compound & theory & site energy difference (final site minus initial site) [eV] & migration energy [eV] \\
\hline
O hopping along O-Si⁴⁺-O in amorphous SiO2, model A (around 10: Si-O-Si 123° and 134°) & PET-MAD (a learned potential) & 0.000854 & 1.72 \\
Ge hopping along Si⁴⁺-O-Si⁴⁺ in amorphous SiO2, model G (across 4: Si-O-Si 120°) & PET-MAD (a learned potential) & 0.0757 & 0.788 \\